DFT results

crystal & space group & functional & result \\
\hline
Ac4Rh3 & C2/m & DFT (r2SCAN) & plasma frequency 3.23 eV; root-mean-square Fermi velocity 4.66 ×10⁵ m/s; resistivity–mean free path product (ρλ) 23.3 ×10⁻¹⁶ Ω m²; ω_p,min 2.92 eV; highest plasma frequency ω_p in any direction 3.50 eV; ρλ product along the best axis 20.7 ×10⁻¹⁶ Ω m² \\
Rh2SrGeP & I4mm & DFT (r2SCAN) & plasma frequency 3.82 eV; root-mean-square Fermi velocity 5.21 ×10⁵ m/s; resistivity–mean free path product (ρλ) 18.4 ×10⁻¹⁶ Ω m²; ω_p,min 3.50 eV; highest plasma frequency ω_p in any direction 3.98 eV; ρλ product along the best axis 17.1 ×10⁻¹⁶ Ω m² \\
Bi2Y & Pnma & r2SCAN+rVV10 & plasma frequency 3.08 eV; root-mean-square Fermi velocity 4.47 ×10⁵ m/s; resistivity–mean free path product (ρλ) 24.5 ×10⁻¹⁶ Ω m²; ω_p,min 2.31 eV; highest plasma frequency ω_p in any direction 3.60 eV; ρλ product along the best axis 19.9 ×10⁻¹⁶ Ω m² \\
Sr2Y3Sn4 & P21/c & DFT (r2SCAN) & plasma frequency 0.83 eV; root-mean-square Fermi velocity 1.83 ×10⁵ m/s; resistivity–mean free path product (ρλ) 152 ×10⁻¹⁶ Ω m²; ω_p,min 0.59 eV; highest plasma frequency ω_p in any direction 1.03 eV; ρλ product along the best axis 110 ×10⁻¹⁶ Ω m² \\
LaPtCuSn2 & I-4m2 & DFT (r2SCAN) & plasma frequency 5.17 eV; root-mean-square Fermi velocity 7.86 ×10⁵ m/s; resistivity–mean free path product (ρλ) 15.0 ×10⁻¹⁶ Ω m²; ω_p,min 4.80 eV; highest plasma frequency ω_p in any direction 5.83 eV; ρλ product along the best axis 11.9 ×10⁻¹⁶ Ω m² \\
Al2Ga4Zn3 & P3m1 & DFT (r2SCAN) & plasma frequency 9.45 eV; root-mean-square Fermi velocity 12.9 ×10⁵ m/s; resistivity–mean free path product (ρλ) 7.65 ×10⁻¹⁶ Ω m² \\
Sn3Ru2Y3 & C2/m & DFT (r2SCAN) & plasma frequency 3.25 eV; root-mean-square Fermi velocity 4.47 ×10⁵ m/s; resistivity–mean free path product (ρλ) 22.5 ×10⁻¹⁶ Ω m²; ω_p,min 2.75 eV; highest plasma frequency ω_p in any direction 3.80 eV; ρλ product along the best axis 18.6 ×10⁻¹⁶ Ω m² \\
HfAu3 & Pmmn & DFT (r2SCAN) & plasma frequency 4.72 eV; root-mean-square Fermi velocity 6.25 ×10⁵ m/s; resistivity–mean free path product (ρλ) 14.4 ×10⁻¹⁶ Ω m²; ω_p,min 3.70 eV; highest plasma frequency ω_p in any direction 5.72 eV; ρλ product along the best axis 9.81 ×10⁻¹⁶ Ω m² \\
NbRuBa2O6 & Fm-3m & DFT (r2SCAN) & plasma frequency 2.17 eV; root-mean-square Fermi velocity 2.61 ×10⁵ m/s; resistivity–mean free path product (ρλ) 29.0 ×10⁻¹⁶ Ω m²; spin polarization of the current -100 % \\
CuRhCa2N & P4/mmm & DFT (r2SCAN) & plasma frequency 4.65 eV; root-mean-square Fermi velocity 6.38 ×10⁵ m/s; resistivity–mean free path product (ρλ) 15.2 ×10⁻¹⁶ Ω m²; ω_p,min 2.69 eV; highest plasma frequency ω_p in any direction 7.10 eV; ρλ product along the best axis 6.80 ×10⁻¹⁶ Ω m² \\
SrPd2In3 & C2/m & DFT (r2SCAN) & plasma frequency 4.00 eV; root-mean-square Fermi velocity 6.01 ×10⁵ m/s; resistivity–mean free path product (ρλ) 19.7 ×10⁻¹⁶ Ω m²; ω_p,min 2.77 eV; highest plasma frequency ω_p in any direction 5.19 eV; ρλ product along the best axis 12.3 ×10⁻¹⁶ Ω m² \\
ScYLa6 & P4/mmm & DFT (r2SCAN) & plasma frequency 3.06 eV; root-mean-square Fermi velocity 3.34 ×10⁵ m/s; resistivity–mean free path product (ρλ) 18.6 ×10⁻¹⁶ Ω m²; ω_p,min 1.95 eV; highest plasma frequency ω_p in any direction 3.48 eV; ρλ product along the best axis 14.4 ×10⁻¹⁶ Ω m² \\
In4Ag2Mg5 & Pbam & DFT (r2SCAN) & plasma frequency 6.01 eV; root-mean-square Fermi velocity 9.35 ×10⁵ m/s; resistivity–mean free path product (ρλ) 13.6 ×10⁻¹⁶ Ω m²; ω_p,min 5.11 eV; highest plasma frequency ω_p in any direction 7.09 eV; ρλ product along the best axis 10.5 ×10⁻¹⁶ Ω m² \\
VTi3S8 & R-3m & r2SCAN+rVV10 & plasma frequency 1.56 eV; root-mean-square Fermi velocity 2.34 ×10⁵ m/s; resistivity–mean free path product (ρλ) 51.2 ×10⁻¹⁶ Ω m²; ω_p,min 0.14 eV; highest plasma frequency ω_p in any direction 1.91 eV; ρλ product along the best axis 34.3 ×10⁻¹⁶ Ω m² \\
SnZn2La2 & Cmmm & DFT (r2SCAN) & plasma frequency 3.54 eV; root-mean-square Fermi velocity 4.20 ×10⁵ m/s; resistivity–mean free path product (ρλ) 17.6 ×10⁻¹⁶ Ω m²; ω_p,min 3.40 eV; highest plasma frequency ω_p in any direction 3.70 eV; ρλ product along the best axis 14.9 ×10⁻¹⁶ Ω m² \\
BaNi6P2 & P4/mmm & DFT (r2SCAN) & plasma frequency 3.08 eV; root-mean-square Fermi velocity 2.46 ×10⁵ m/s; resistivity–mean free path product (ρλ) 15.6 ×10⁻¹⁶ Ω m²; ω_p,min 2.14 eV; highest plasma frequency ω_p in any direction 3.46 eV; ρλ product along the best axis 11.9 ×10⁻¹⁶ Ω m² \\